DFT results

F-43m InP containing 6.1×10²⁰ cm⁻³ of Al_In defects (3.12% of In sites) (periodic array of neutral dopants, at the undoped r2SCAN+rVV10 lattice, site symmetry -43m) was studied in r2SCAN (remark: not checked against measurements), where its mean Al nearest-neighbour bond length equals 2.400 Å, its displacement of the Al atom from its ideal lattice site equals 0.00 Å and its average nearest-neighbor distance of the replaced atom in the undoped crystal equals 2.549 Å.